Calculated properties

compound  symmetry  system  theory  remark  result
CdPbSrO₂Br₂  No. 8  -  PBEsol  -  formation energy -1.66 eV per atom
AlGa₄BN₆  No. 146  uniaxially strained by -1% along [0001]  HSE06+BSE  -  refractive index n at 589 nm with electron-hole interaction 2.301
AlSi₃C₃N  No. 6  same cell size and shape as GaSi₃C₃N  r2SCAN  -  average nearest-neighbor distance ⟨dNN⟩ 1.866 Å; average of the 4 shortest interatomic distances from the Al site 1.970 Å
CsNaO2Cl  Cm  -  SevenNet-0 (machine-learned potential)  doubtful: it relaxed to a cell whose proportions differ from the given one's by over 8%  bulk modulus B 18 GPa
ZnPb₃STe₃  No. 160  -  HSE06  -  formation energy -0.42 eV per atom
Au₂VNb  No. 123  -1.5% equibiaxial strain in (110)  optPBE-vdW  -  V/N 16.6 Å^3/atom
Pd₂LaCaSb₂  No. 164  -  HSE06  -  bulk modulus B 69 GPa
Zn₂PdMo  No. 123  -  PBEsol  -  V/N 14.0 Å^3/atom
Cu3Ir4Pb2  P-3m1  -  MACE-MPA-0 (machine-learned potential)  without LO-TO splitting  highest Γ-point phonon frequency 179 cm-1
CsRbK2Cd4As4  C2/m  -  HSE12  -  calculated band gap 0.65 eV
ThHfCl₈  No. 119  +1% equibiaxial strain in (110)  PBEsol  without LO-TO splitting  highest Γ-point phonon frequency 343 cm-1
Sr4CaS5  I4/mmm  -  r2SCANh  -  V/N 26.7 Å^3/atom